Calculated properties

Formula; Case; Theory; Remark; ⁷¹Ga quadrupolar coupling constant C_Q [MHz]
reduced-density amorphous InGaZnO₄ (ρ = 5.24 g cm⁻³); "Ga atom (bonded to 5 O; 3.98 Å from the defect) at an O vacancy holding one H (charge +1; as H on metal; the missing O was bonded to 1 Ga and 2 Zn; nearest metals Ga at 1.6 Å, Zn at 2.0 Å, Zn at 2.1 Å, Zn at 3.4 Å and Ga at 3.6 Å)"; LAK on r2SCAN geometries; "such values missed their lab check; a learned potential made the glass"; 11.0